When GaAlInB2N5 [Cm, monoclinic] is calculated with DFT-r2SCAN (remark: doubtful: the cell and its end members may not have kept one structure), the mixing energy relative to GaAl2B2N5 and GaIn2B2N5 in the Cm structure is 38.47 meV/atom.